Calculated properties

[DFT-r2SCAN] MgAl2O4 (Fd-3m), spinel structure, in shear on (111) along [-1-12], other stresses relaxed (remark: past the first instability in r2SCAN): interatomic distance of the most elongated Al-O neighbor pair at 24.5% applied shear strain = 2.204 Å, interatomic distance of the most elongated Al-O neighbor pair at 28% applied shear strain = 2.288 Å, interatomic distance of the most elongated Al-O neighbor pair at 31.5% applied shear strain = 2.388 Å, interatomic distance of the most elongated Al-O neighbor pair at 35% applied shear strain = 2.513 Å